Computed values

Within r²SCAN+rVV10, silver(111)/Mg-ended potassium magnesium fluoride (001) (cubic perovskite structure) (remark: this method failed a lab check: a work of adhesion's change between two substrates) is found to have an ideal work of separation (W_sep) of 0.45 J/m^2, an effective work of adhesion min(W_sep, 2γ_metal) of 0.45 J/m^2 and a θc of 129 degrees.
tetragonal MnGa(001) covered by titanium disilicide (010) (Cmcm) was studied in r²SCAN+rVV10, where its separation work equals 3.75 J/m^2 and its minimum interfacial distance equals 2.36 Å.
Im-3m Mo(100) on R-3m SrCeN2(10-14) was studied in r²SCAN+rVV10 (remark: this method failed a lab check: work of separation), where its separation work equals 2.46 J/m^2.
Within r²SCAN+rVV10, cubic nickel oxide (100) covered by hexagonal yttrium disilicide (101̄0) (remark: this method failed a lab check: work of separation) is found to have a separation work of 1.69 J/m^2.
Within r²SCAN+rVV10, I-42d CuGaTe2(103) on P3121 Te(10-10) is found to have a separation work of 0.34 J/m^2, a minimum interfacial distance of 2.50 Å and an interface dipole potential step ΔV of 0.26 eV.
orthorhombic scandium aluminate (100) covered by cubic gadolinium titanate (110) was studied in r²SCAN+rVV10, where its separation work equals 1.48 J/m^2, its minimum interfacial distance equals 1.97 Å and its interface dipole potential step ΔV equals -0.39 eV.
orthorhombic chromium monoboride (010) covered by tetragonal diplatinum silicide (101) was studied in r²SCAN+rVV10, where its separation work equals 3.56 J/m^2, its minimum interfacial distance equals 2.21 Å and its Φ(Pt₂Si) − Φ(CrB) equals 0.76 eV.
Fd-3m SrPd2(100) on I41/amd TiO2(112) was studied in r²SCAN+rVV10 (remark: this method failed a lab check: work of separation), where its separation work equals 1.33 J/m^2.
cubic gadolinium titanate (100) covered by tetragonal Zr₃GeO₈(001) was studied in r²SCAN+rVV10, where its separation work equals 1.91 J/m^2, its minimum interfacial distance equals 2.01 Å and its interface dipole potential step ΔV equals 0.49 eV.
cubic indium arsenide (110) covered by tetragonal TiAlN₂(001) [rock salt (100)] was studied in r²SCAN+rVV10 (remark: this method failed a lab check: work of separation), where its separation work equals 1.19 J/m^2.
tetragonal scandium phosphate (100) covered by hexagonal Zr₃Al₃C₅(0001) was studied in r²SCAN+rVV10 (remark: this method failed a lab check: work of separation), where its separation work equals 1.59 J/m^2.
Within r²SCAN+rVV10, Os(0001) on Ta2C(01−11) (anti-CdI2 structure) is found to have an ideal work of separation (W_sep) of 4.78 J/m^2, an effective work of adhesion min(W_sep, 2γ_metal) of 4.78 J/m^2, a θc of 72 degrees and an interfacial distance of 2.22 Å.